* L10 PdCo: PBE (remark: doubtful: it includes the strain energy of another functional's geometry) energy of mixing from Pd and Co in the Fm-3m structure 77.61 meV/atom